Calculated properties

At the r2SCAN meta-GGA level, Hg8CdMgS8Se2 in No. 5 shows a mixing enthalpy with respect to Imm2 MgHg4S4Se and Imm2 CdHg4S4Se of 0.432 meV atom⁻¹.